DFT results

* Hf4Co2Cu [No. 166]: HSE DOS within ~0.2 eV of EF 0.535 states/eV per atom